Task: estimate the PBEsol result for GeMgNa [P4/nmm, No. 129] (remark: doubtful).
Answer: density of states within about 0.2 eV of the Fermi level 0.457 states/eV per atom

Q: What does PBEsol give for rock-salt AsSc?
A: The bulk modulus is 93 GPa.

Q: What does LDA give for MgCN2 [C2/m]?
A: The volume is 10.4 Å³ per atom.

Task: estimate the PBE0 result for Cu2O [Pn-3m] (-1.5% biaxial strain in the (001) plane, other dimensions held).
Answer: theoretical band gap 2.79 eV
Experimentally, unstrained Cu2O (Pn-3m) has a band gap of 2.1 eV (direct).

Task: estimate the r2SCAN result for AlHSiSr [P3m1, No. 156] (-1.5% biaxial strain parallel to (0001)).
Answer: energy relative to the unstrained cell 5.008 meV/atom and mean in-plane stress, positive in tension -2.807 GPa

Task: estimate the PBEsol result for Al₄TaW [P4/mmm, No. 123].
Answer: volume 15.6 Å³ per atom

Task: estimate the LDA result for ZnO [F-43m] (+2.4% uniaxial strain along [110], other dimensions held).
Answer: mean electron mass 0.12 electron masses
Measurements on unstrained ZnO (wurtzite, P63mc) find an electron mass of 0.28 m_e (isotropic).

Task: estimate the vdW-DF-C09 result for GaN₂Y [I-42d, No. 122] (remark: doubtful).
Answer: mean electron mass 0.58 electron masses

Task: estimate the r2SCAN result for AlCoRhTa [P4mm, No. 99].
Answer: density of states within about 0.2 eV of the Fermi level 0.590 states/eV per atom and mean Fermi velocity 4.552 10⁵ m/s

Q: What does PET-OMAD-S (machine-learned potential) give for Ru3Cu [P-6m2]?
A: The volume is 13.0 Å³ per atom.

Q: What does r2SCAN give for C₂VW [P-3m1, No. 164]?
A: The elastic Debye temperature is 684.8 K.

Task: estimate the PBEsol result for AlLaO₃ [P-6m2, No. 187] (remark: doubtful: the cell is unstable against strain in DFT).
Answer: elastic constant C11 186.0 GPa, elastic constant C12 126.9 GPa, elastic constant C13 41.55 GPa, elastic constant C33 360.4 GPa and elastic constant C44 -86.82 GPa